{"compound": "ScZnRbBr₆", "space_group": "P312", "method": "DFT-HSE06", "calculated least direct gap [eV]": 4.27, "calculated band gap with spin-orbit coupling [eV]": 4.11, "calculated least direct gap with spin-orbit coupling [eV]": 4.11}
{"compound": "Al₃TaTi₄", "space_group": "P4/mmm", "method": "DFT-r2SCAN", "mean interband ε2 from 800 to 2500 nm": 48}
{"compound": "YTl₂NaF₆", "space_group": "C2/m", "method": "DFT-HSE06", "calculated least direct gap [eV]": 5.46, "calculated band gap with spin-orbit coupling [eV]": 5.25, "calculated least direct gap with spin-orbit coupling [eV]": 5.25}
{"compound": "Hf₃Sc₂YN₆", "space_group": "C2/m", "method": "DFT-r2SCAN", "volume [Å³/atom]": 12}
{"compound": "NiY₃", "space_group": "Pnma", "method": "DFT-r2SCAN", "elastic constant (C44) [GPa]": 11.3, "elastic constant (C55) [GPa]": 26.4, "elastic constant (C66) [GPa]": 24.4}
{"compound": "PS₂F", "space_group": "Pnna", "method": "DFT-HSE06", "calculated band gap [eV]": 2.9}
{"compound": "C₁₁H₁₆N₂O₄S", "space_group": "P2₁", "method": "r2SCAN+rVV10", "volume [Å³/atom]": 9}
{"compound": "PuMn2Si2", "space_group": "I4/mmm", "method": "DFT-r2SCAN", "colour CIELAB (L*)": 76, "colour CIELAB (a*)": 1, "colour CIELAB (b*)": 3, "colour CIELAB (C*)": 3}
{"compound": "Al₂Cu₄ZrHf", "space_group": "P6̄m2", "method": "DFT-r2SCAN", "plasma frequency [eV]": 3.70, "rms Fermi velocity [×10⁵ m/s]": 4.92, "resistivity times mean free path [×10⁻¹⁶ Ω m²]": 18.3, "lowest plasma frequency [eV]": 3.63, "highest plasma frequency [eV]": 3.84, "resistivity times mean free path along best axis [×10⁻¹⁶ Ω m²]": 15.4}
{"compound": "IrZrMg₂", "space_group": "F4̄3m", "method": "DFT-r2SCAN", "mean Bader charge (Mg) [e]": 1.49, "mean Bader charge (Zr) [e]": 1.15, "mean Bader charge (Ir) [e]": -4.13}
{"compound": "SnGeAs2", "space_group": "Ima2", "method": "DFT-r2SCAN", "states at Fermi level with spin-orbit coupling [per eV per atom]": 0.30}
{"compound": "Ti₇LiCs₃O₁₆", "space_group": "P1", "method": "DFT-HSE06", "calculated least direct gap [eV]": 4.60, "calculated band gap with spin-orbit coupling [eV]": 4.55}